Computed values

Calculations on TaRuNiCu (Pmmm) (biaxially strained by -2.4% in the (001) plane, cell otherwise fixed) with HISS (remark: without LO-TO splitting) yield a highest-frequency Γ mode without LO–TO splitting of 292 cm-1.